formula & system & functional & remark & result \\
\hline
added Au atom in a-Ni$_{50}$Zr$_{50}$ & inserted into the largest voids, then relaxed, average over sites & RPBE on r2SCAN geometries & not checked against measurements; a learned potential made the glass; other atoms move most in some hops & E$_{sol}$ at the saddle point of the easiest hop, referenced to bulk Au 0.56 eV \\
bare Cu(100) substrate & ordered monolayer of the alkyne C14H26 (R-C≡CH → RCC* + ½ H2, R = dodecyl), molecular coverage 4.51 nm⁻², 2 per periodic cell & optB88-vdW on rev-vdW-DF2 geometries & this kind of calculation missed its lab check; such changes were mostly too negative; noisy by about 0.05 eV & Φ$_{coated}$ − Φ$_{uncoated}$ -1.71 eV \\
alpha-BeO & interstitial Co & DD-RSH-CAM & - & nearest-neighbor Co-O distance (charge state +3) 1.78 Å; nearest-neighbor Co-O distance (charge state +1) 1.92 Å; nearest-neighbor Co-O distance (charge state 0) 1.82 Å; nearest-neighbor Co-O distance (charge state -1) 1.79 Å; nearest-neighbor Co-O distance (charge state -2) 1.83 Å; nearest-neighbor Co-Be distance (charge state -3) 1.87 Å \\
the reaction H2* → 2 H* on Ru(0001) precovered with 1.3 (EtCp) per nm² & 1.59 nm² cell & harmonic transition-state theory on optB88-vdW//rev-vdW-DF2 & the same calculation in rev-vdW-DF2 missed its lab check on clean surfaces' barriers & log10 of the reverse reaction rate per site in s⁻¹ at unit coverages and 300 °C 8.6; log10 of the reactive sticking coefficient at 300 °C, neglecting site blocking by the layer 0.0 \\
electron-impact cracking of SnF$_4$(CO) gas to SnF$_4$⁺ + CO + 2e⁻ & - & r2SCAN-D4//ωB97X-D3(BJ) & not checked against measurements & thermochemical threshold at 0 K 13.91 eV \\
gas-phase dissociative electron attachment e⁻ + Sn(tBu)(NMe2) → Sn(NMe2) + tBu⁻ & - & ωB97M-V//ωB97X-D3(BJ) & not checked against measurements & thermochemical threshold at 0 K 2.05 eV \\
pristine TiN(100) & ordered monolayer of the amine C6H7N (R-NH2 → RNH2*, R = phenyl) & rev-vdW-DF2 & not checked against measurements; a small difference, which magnifies errors & grafting energy per additional molecule between grafting densities of 3.20 and 3.74 nm⁻² (negative = favourable) -0.6 eV; grafting energy per additional molecule between grafting densities of 3.74 and 4.48 nm⁻² (negative = favourable) -0.6 eV \\
bare Co(0001) & reaction HfCl4 → HfCl3* + Cl* (dissociative adsorption), 0.84 nm² cell & transition-state theory on rev-vdW-DF2//r2SCAN+rVV10 & r2SCAN+rVV10 missed its lab check on barriers & log₁₀ of the first-order rate constant for reaction from the adsorbed state, in s⁻¹, at 100 °C 10.7; log₁₀ of the first-order rate constant for reaction from the adsorbed state, in s⁻¹, at 200 °C 11.0; log₁₀ of the first-order rate constant for reaction from the adsorbed state, in s⁻¹, at 300 °C 11.2; log₁₀ of the first-order rate constant for reaction from the adsorbed state, in s⁻¹, at 400 °C 11.4 \\